We ran DFT-PBEsol on a neutral gallium monovacancy (VGa) in InGaAsSb in Pmn2_1, #31 (32-site supercell, all Δμ = 0 relative to the elemental phases) and found that its ΔEf is 2.3 eV.
When neutral antisite tantalum on the niobium sublattice (TaNb) in Ti5Ta2Nb in Fmm2, #42 (32-site supercell, all Δμ = 0 relative to the elemental phases) is calculated with r2SCAN+SOC (remark: doubtful: it includes the strain energy of another functional's geometry), the ΔEf is 0.0 eV.
When a neutral nitrogen monovacancy (VN) in Sr5IrSnN2 in P4/mmm, #123 (36-site supercell, all Δμ = 0 relative to the elemental phases) is calculated with PET-OMat-S (machine-learned potential) (remark: not the ground state), the ΔEf is 2.1 eV.
We ran MS2 on the neutral yttrium self-interstitial (Y(i)) in Y8CN3 in R-3m, #166 (48-site supercell, all Δμ = 0 relative to the elemental phases) (remark: doubtful: it includes the strain energy of another functional's geometry) and found that its ΔEf is 4.3 eV.
We ran DFT-r2SCAN on neutral antisite zinc on the cadmium sublattice (ZnCd) in MgCdZn2Te4 in Pm, #6 (32-site supercell, all Δμ = 0 relative to the elemental phases) and found that its ΔEf is 0.0 eV.
When a neutral Si vacancy (site 2 of 4) in Sn3Si4 in C2/m (42-atom cell, Sn-rich) is calculated with MS-PBEl (remark: doubtful: it includes the strain energy of another functional's geometry), the ΔEf is 2.1 eV.
We ran optB88-vdW on a neutral platinum monovacancy (VPt) (site 2 of 2) in SnPt3Se8 in P-3m1, #164 (36-site supercell, all Δμ = 0 relative to the elemental phases) (remark: doubtful: it includes the strain energy of another functional's geometry) and found that its ΔEf is 2.8 eV.
When a neutral N interstitial in HfZr5C5 in P-1 (33-atom cell, from the pure elements) is calculated with r2SCAN+SOC (remark: doubtful: it includes the strain energy of another functional's geometry), the ΔEf is -4.7 eV.
When neutral antisite gallium on the phosphorus sublattice (GaP) (site 3 of 3) in Ga3P2As in C222, #21 (24-site supercell, all Δμ = 0 relative to the elemental phases) is calculated with DFT (LDA) (remark: doubtful: it includes the strain energy of another functional's geometry), the ΔEf is 1.9 eV.
We ran rev-vdW-DF2 on neutral antisite aluminum on the copper sublattice (AlCu) in Sc3Cu2Al in P4/mmm, #123 (24-site supercell, all Δμ = 0 relative to the elemental phases) (remark: doubtful: it includes the strain energy of another functional's geometry) and found that its ΔEf is -0.2 eV.
When a neutral O interstitial in Nb2W2S7Te in P3m1 (36-atom cell, from the pure elements) is calculated with SCAN+rVV10 (remark: doubtful: it includes the strain energy of another functional's geometry), the ΔEf is -2.6 eV.
We ran DFT-PBEsol on a neutral zirconium monovacancy (VZr) in ZrInAl2 in I-4m2, #119 (36-site supercell, all Δμ = 0 relative to the elemental phases) and found that its ΔEf is 2.8 eV.